Calculated properties

[r2SCAN+U] CrMgF5 [C2/c]: chromium site moment = 2.38 μ_B
[r2SCAN meta-GGA] Ga2ZnIr4Ni [P4/mmm]: nickel site moment = 1.15 μ_B, iridium site moment = 0.24 μ_B
[r2SCAN meta-GGA] PtPd3Ti2 [Cmmm]: titanium site moment = 0.52 μ_B
[r2SCAN+U] Ce4CIBr4 [C2/m]: carbon site moment = -0.05 μ_B
[r2SCAN meta-GGA] RhNi6Co5 [Cmmm]: rhodium site moment = 0.86 μ_B
[r2SCAN meta-GGA] ZnPt6Rh [P4/mmm]: rhodium site moment = 1.08 μ_B
[r2SCAN+rVV10] PuSO7Te [P2_1/c]: plutonium site moment = 3.45 μ_B
[r2SCAN meta-GGA] Sc3C2Sb [P6_3/mmc]: carbon site moment = 0.05 μ_B